Compound & Symmetry & Case & measured & Functional & Remark & Result \\
\hline
ordered AlAs0.2Sb0.8 (11-20) surface & R3m, no. 160 & 4.3 Å slab & - & PBE & doubtful: it includes the strain energy of another functional's geometry & surface energy per unit area 0.45 J/m2 \\
Ta3Nb2VC3 & P3m1, no. 156 & - & - & PBE & - & DOS near EF (about ±0.4 eV) 0.421 states/eV per atom \\
fcc magnesium metal (311) surface & - & 6.8 Å slab & Mg (phase not stated): work function 3.66 eV (relatively uncertain value, photoemission) & r2SCAN+D4 & - & work function 3.56 eV \\
Mn4Ru2SiGe & P-4m2 & - & - & PBE & doubtful: the average over energy may be far from the value at the Fermi level itself, and can even change the other way & spin polarization around the Fermi energy 77.07 % \\
LuAl3 (10-10) surface & P6_3/mmc, no. 194 & 10.5 Å slab & - & r2SCAN+D4 & - & DOS near EF (about ±0.2 eV) 0.376 states/eV per atom \\
Mo2Co2NiSi4 & P3m1, no. 156 & - & - & PET-OMat-S (machine-learned potential) & - & Hill shear modulus 41.97 GPa; modulus of elasticity (Hill average) 116.7 GPa; elastic stiffness c11 230.6 GPa; elastic stiffness c12 148.9 GPa; elastic stiffness c13 136.7 GPa; elastic stiffness c33 285.1 GPa \\
Hf3ZrNb4N8 & P-6m2, no. 187 & B at the N position (next to 3 Hf and 3 Nb), 1 of 16 replaced & - & r2SCAN+D3(BJ) & - & DOS near EF (about ±0.4 eV) 0.357 states/eV per atom \\
ThCr2Si2-type BaPd2As2 & I4/mmm, no. 139 & neutral As vacancy, 25-atom supercell & - & r2SCAN & - & average outward displacement of the defect's nearest neighbors 0.504 Å; max. displacement of host atoms 0.621 Å \\
ZrHfSiO6 & P2, no. 3 & - & - & SevenNet-0 (machine-learned potential) & - & atomic volume 21.2 Å³/atom \\
ordered W0.5Mo0.5N (100) surface & Pmm2, no. 25 & 4.3 Å slab & - & PBEsol & - & work function 4.34 eV \\
Mg2Ge3O8 & - & thin film exposing the (100) face, approximately 10 Å thick, indexed in the ordered unit cell, with Sn on the outermost Mg sites & - & PBEsol & - & electron affinity 2.77 eV \\
carborundum (10-10) surface & P6_3/mmc, no. 194 & 4.9 Å slab & - & PBEsol & - & DOS near EF (about ±0.2 eV) 0.182 states/eV per atom \\